one carbon atom introduced into the amorphous Ti$_{47}$N$_{33}$O$_{20}$ structure, one cell, ground-state site, nearest neighbors Ti at 2.07, 2.21, 2.26, 2.27, 2.31 and 2.62 Å, without ZPE correction by r²SCAN (remark: not checked against measurements; a site's energy may be too low, if the glass itself settled; a most stable site has a host atom moved to another place, and a lower one may have been missed; a learned potential made the glass) → solution energy at the most stable site (per atom, from diamond) -1.26 eV
bulk GaP (F-43m) in which 3.12% of the gallium sites are occupied by indium (impurity density 7.7×10²⁰ cm⁻³), periodic dopants in charge state q = 0, undoped lattice parameters from r2SCAN, w/o SOC by TASK on r²SCAN geometries (remark: not checked against measurements) → number of free carriers per dopant in the host's bands 0.00
orthorhombic HfAu$_3$ (space group No. 59), upper face (100), I parallel to the (100) plane and ⊥ [001], single grain, diffuse surfaces (p = 0), lattice parameters with a less than b by r²SCAN + a Boltzmann size-effect model (remark: not checked against measurements; its bulk resistivity comes from a calculation that missed its lab check) → thin-film resistivity at 295 K (5 nm thick) 24.1 μΩ cm, thin-film resistivity at 295 K (10 nm thick) 19.4 μΩ cm, thin-film resistivity at 295 K (20 nm thick) 16.8 μΩ cm
the aqueous cleavage of the Si-O bond of SiF3-OSiH3 (a cluster model of SiO2) by water (helped by H2PO4⁻), 3 further explicit waters, etchant at 1 mol/L, associative path by PBE0-D3(BJ)/SMD//B3LYP-D4 (remark: this method missed its lab check; another of the molecules may react from a side branch more easily) → Gibbs energy barrier at 25 °C (largest rise from the reactants or any minimum reached first) 44.6 kJ/mol, log10 of the Eyring rate per bond in s⁻¹ (25 °C, 1 mol/L of etchant) 5.0
bare Ir(111), ordered monolayer of the carboxylic acid C7HF5O2 (R-COOH → RCOO* + ½ H2, R = pentafluorophenyl) by BEEF-vdW on rev-vdW-DF2 geometries (remark: this kind of calculation missed its lab check) → packing density with the lowest energy per molecule (out of 2.62, 3.14 and 3.93) 3.93 molecules/nm²
a single Co adatom on one layer of pseudomorphic Pd on Cu(100) by r²SCAN+rVV10 (remark: this method missed its lab check on metal adatoms; the added element's arrangement is assumed; one such structure, met by chance) → adsorption energy from the free atom, once it has entered or rearranged the surface -3.870 eV
gallium(III) nitride, Al–N defect pair (Al$_\text{Ga}$–N$_\text{i}$), charge 0, C1 symmetry, local vibrational mode: the 4th highest of 6, in a phonon gap by r²SCAN (remark: its lab check passed, but had no case like this) → isotope shift of the harmonic wavenumber (¹⁵N in place of ¹⁴N at an N 1.37 Å from the defect's N) -5.3 cm-1
a Ge dangling bond (backed by two Si and one Ge) near the interface of SiO2 on relaxed Si0.25Ge0.75(001), 0.9 Å into the Si0.25Ge0.75 from interface 1, total charge 0, reaction: Ge• + H2O → Ge-OH + H by HSE06 (remark: one path at one site in one model; the released atom ends up bonded, not free; the products have a lower arrangement; not checked against measurements) → energy of the final state relative to the neutral dangling bond alone and H2O in the gas 0.64 eV
Si vacancy with added 3 H near the interface of SiO2 on the polar faces of 4H-SiC, d = 0.7 Å into 4H-SiC, interface 1: SiO$_2$/Si-face 4H-SiC(0001) by HSE06 (remark: one site in one model; the defect moves or rebonds away from this site; includes a wider rearrangement of the stack; not checked against measurements) → passivation reaction energy (negative if exothermic) exchanging atoms with H2 molecules (Fermi level at mid-gap of 4H-SiC) -3.96 eV
rocksalt (RS) Al$_{0.75}$Sc$_{0.25}$N supercell with substitutional doping of 4.17 Si per 100 cations and 4.17 C per 100 anions, fully relaxed, single Al$_{34}$Sc$_{12}$Si$_2$C$_2$N$_{46}$ SQS by r²SCAN+rVV10 → volume per cation site 18.19 Å³
PtAl2 (space group Fm-3m), randomly placed Pt atoms on Al sites, 5.8 per 100 lattice sites, or 9% of the Al sites, atoms at rest, averaged over directions by r²SCAN + Kubo-Greenwood on PBEsol geometries (remark: spin-orbit coupling, which is left out, would probably raise it) → residual resistivity 31.8 μΩ cm, residual resistivity per defect concentration 5.5 μΩ cm per % of sites
AlSb (space group F-43m), (111) surface, 21.4 Å slab, with a stepped cut in a cell of 8.73 × 8.73 Å at 60° by r²SCAN (remark: the clean faces are a reconstruction, which may need heat to form; may depend on the slab's thickness; may be a surface state) → depth of the highest filled level below the vacuum level (the lower of its 2 distinct values) 4.42 eV, depth of the highest filled level below the vacuum level (the higher of its 2 distinct values) 4.71 eV
1T-PtSe$_2$-monolayer-supported Au3 cluster, no chemical reaction with the support by r²SCAN+rVV10 (remark: this method missed its lab check) → energy of the heaped or upright form less the flat-lying form -0.62 eV
aqueous equilibrium [Zn(C10H12N2O8)]²⁻ + H2O ⇌ [Zn(C10H12N2O8)(OH)]³⁻ + H⁺, ligand, in any protonation state: ethylenediaminetetraacetate by ωB97M-V/SMD//B3LYP-D4 with no outer waters and a literature proton hydration energy (remark: this method missed its lab check; the method's mean absolute error on like measurements is 4.1 log units) → pKa at 25 °C 18.3, standard Gibbs energy of reaction at 25 °C 104.7 kJ/mol
cleavage of the Ga–O bond by aqueous HF$_2$⁻ in the Ga(OH)F(H$_2$O)-OGa(OH)$_2$(H$_2$O) cluster model of Ga$_2$O$_3$, plus 3 explicit H2O, etchant conc. 1 M, route beginning with attachment of the incoming group to the metal by ωB97M-V/C-PCM//B3LYP-D4 (remark: this method missed its lab check; includes the metal's uptake of water; the metal may hold too few waters; forms with a further bridge, which can be much lower, were left out) → Gibbs energy of the product complex relative to the separated reactants (25 °C) -57.4 kJ/mol
amorphous phase of In-Ga-Zn-O with 3:1:1 cation stoichiometry, Ga atom (bonded to 4 O at 1.81 to 1.89 Å), quenched structure 5, no defects by LAK on r²SCAN geometries (remark: such values missed their lab check; a learned potential made the glass; the sign means little, as η is near 1) → quadrupole coupling C_Q of ⁷¹Ga 14.0 MHz
α-cristobalite SiO$_2$(101) slab bearing 4.9 single silanols (≡Si-OH) per square nanometer of surface, band of the rock of CH3 bonded to Si (mixed with the antisymmetric Si-C stretch of CH3 bonded to Si; the 2nd highest in wavenumber of 3 such; 2 modes per cell) at the reacting site before the step O-SiMe3* + BCl3 → O-BCl2* + SiMe3Cl (earlier: SiMe3(NMe2) binds at O-H and loses NMe2 as HNMe2), A$_{cell}$ = 1.6 nm² by PBEsol (remark: not checked against measurements; rough, from few k-points) → infrared intensity (per cell, summed over both in-plane directions) 74 km/mol
gaseous SiH3(NHtBu), name: (tert-butylamino)silane by binary-encounter-Bethe (BEB) theory on Hartree-Fock orbitals with an ωB97M-V threshold (remark: this method missed its lab check) → peak total electron-impact ionization cross section 16.8 Å²
Br_Se-substituted γ-InSe (R3m) at an Br fraction of 3.12% on the Se site, 5.3×10²⁰ cm⁻³, bulk layered host, neutral dopant superlattice, site next to 3 In on the +z side of its layer, pristine r2SCAN+rVV10 lattice constants, dopant site symmetry 3m, without spin-orbit coupling by HSE06 on r²SCAN+rVV10 geometries (remark: this method missed its lab check; another form is close in energy, and other methods may prefer it; the sampled k-points may miss some valleys) → rise of the absorption edge (undoped host with as many electrons in jellium) 0.901 eV, optical effective mass (undoped host with as many electrons in jellium) 0.328 m_e, unscreened plasma energy (undoped host with as many electrons in jellium) 1.49 eV
orthorhombic hafnia (space group No. 29), F–Zr defect pair (F$_\text{O}$–Zr$_\text{Hf}$), charge 0, spin 1/2, on the O site with 3 Hf at a mean 2.10 Å, about C1 symmetry, nucleus: F with 1 Zr at 2.21 Å, 2 Hf at 2.24 to 2.26 Å and 1 O at 2.45 Å, part of the defect, 2.21 Å from the atom with the most spin by HSE06 (remark: the electron may be partly the host's own; in a test radical the isotropic part was over 25% off the all-electron value) → principal ¹⁹F hyperfine value (smallest in size) -12.0 MHz, principal ¹⁹F hyperfine value (middle in size) -13.3 MHz, principal ¹⁹F hyperfine value (largest in size) 13.7 MHz, core-polarization part of the isotropic ¹⁹F hyperfine coupling -2.02 MHz
zinc-blende GaAs (space group F-43m), interstitial Pd, in the lowest form on its migration path by r²SCAN (remark: a rival form or path lies close; this method missed its lab check) → relaxation volume (charge 0) 15.3 Å³
cubic diamond (carbon), Na on a lattice site, charge 0, spin 3/2, about Td symmetry, nucleus: C with 3 C at 1.48 Å and 1 Na at 1.90 Å, with the most spin, mean of 4 alike by r²SCAN on HSE06 geometries → net spin on the atom (in its Voronoi cell) 0.520 electrons
SiMe3Cl adsorbed on AlN(0001), with OH on three in four of the top Al atoms and H2O on the rest, adsorbed without dissociation, 1.00/nm² by HSE06-D3//r²SCAN+rVV10 (remark: not checked against measurements; the slab has an unscreened polarization field; the surface is metastable, as it has a lower form) → adsorption energy (negative if bound) -0.50 eV
Ru(0001) with hcp-site O at one-quarter-monolayer coverage in a (2×2) arrangement, band of the antisymmetric C-H stretch of CH3 bonded to N (the highest in wavenumber of 3 such; 9 modes per cell) at the reacting site after the step Hf(NMe2)4 → Hf(NMe2)3* + NMe2*, A$_{cell}$ = 1.0 nm² by PBEsol (remark: such values missed their lab check in r2SCAN+rVV10; the product may have lower forms) → harmonic wavenumber (intensity-weighted mean) 2982 cm-1
reaction Ni(dmap)2* → Ni(CH3N(CH3)CH2C(CH3)O)(dmap)* + H* on Ni/Si-terminated NiSi(111) precovered with 7.8 Ni per nm², 1.54 nm² cell, dmap: 1-dimethylamino-2-propoxide by RPBE//rev-vdW-DF2 (remark: the barrier may be too high, as the path starts above the reactants' lowest state) → activation barrier from the adsorbed reactant 1.36 eV, energy of the transition state relative to the gas-phase reactant 0.43 eV
gaseous NbS2, name: niobium disulfide by G0W0@ωB97X-D3(BJ)//ωB97X-D3(BJ) (remark: not checked against measurements) → binding energy of occupied level 1 (counted from the highest, with levels of like energy grouped) 8.1 eV, binding energy of occupied level 2 (counted from the highest, with levels of like energy grouped) 8.8 eV, binding energy of occupied level 3 (counted from the highest, with levels of like energy grouped) 9.9 eV, binding energy of occupied level 4 (counted from the highest, with levels of like energy grouped) 10.1 eV, binding energy of occupied level 5 (counted from the highest, with levels of like energy grouped) 10.3 eV, binding energy of occupied level 6 (counted from the highest, with levels of like energy grouped) 10.8 eV
acetylacetone (enol) adsorbed on bare tetragonal SrTiO3(001), SrO-ended, coverage 0.83 per nm², reacted: split into C5H7O2 (on Sr) and H (on O), 1 O-H bond opened by HSE06-D3//r²SCAN+rVV10 (remark: the real surface's reconstruction is left out; other products may be lower) → reactive adsorption energy from the gas (negative if exothermic) -2.61 eV
bixbyite indium(III) oxide, Si–O defect pair (Si$_\text{In}$–O$_\text{i}$), charge -1, C1 symmetry, local vibrational mode: the highest of 6 found about its light atoms, mainly a stretch of Si-O by HSE06 at r²SCAN's lattice (remark: its lab check passed, but had no case like this; further local modes may be missing) → harmonic wavenumber 977 cm-1
aqueous Si–O cleavage of Si(OH)F$_2$-OH by the HF/H$_3$O⁺ pair, extra explicit H2O: 3, etchant: 1 mol/L, preassociated, mechanism: associative by LC-ωPBE-D3(BJ)/SMD//B3LYP-D4 (remark: this method missed its lab check) → log10 of the Eyring rate per bond in s⁻¹ (25 °C, 1 mol/L of preassociated etchant) 4.0
Ge dangling bond (backed by two O and one Ge) with added NH2 near the interface of GeO2 on Ge(001) (model 2), at a depth of 1.2 Å in amorphous GeO$_2$ from interface 1 by HISS (remark: one site in one model; shallow levels aren't counted; a lower structure may be missing; its depth differs with its charge) → stable charge across the gap of Ge 0.00 e
Ge (space group Fd-3m), interstitial Ti at the 90° Shockley partial, Burgers vector 1/6⟨112⟩, line along ⟨110⟩, glide plane (111), core structure: glide set, with the double-period reconstruction, one defect per 16.1 Å of line by HSE06 on r²SCAN geometries (remark: the same calculation in r2SCAN missed its lab check in Si; an electronic state is unsure) → binding energy to the dislocation (positive if they attract, Fermi level at mid-gap, charge 0 at the core and +1 in the bulk) 0.77 eV
amorphous indium-zinc oxide (5:1 In:Zn), O atom (neighbours Zn at 1.97 Å (which has 4 O), In at 2.10 Å (5 O), Zn at 2.10 Å (4 O), In at 2.33 Å (6 O); 1.61 Å from the defect) at an O vacancy (charge +2; the missing O was bonded to 1 In and 2 Zn; nearest metals Zn at 2.0 Å, Zn at 2.1 Å, In at 2.3 Å, Zn at 3.2 Å and In at 3.6 Å) by r²SCAN ΔSCF (remark: not checked against measurements; a learned potential made the glass; without the cell's charged background, about 0.2 eV higher per unit of positive charge) → core-level O 1s binding-energy shift (relative to its element's mean in the defect-free film) 0.38 eV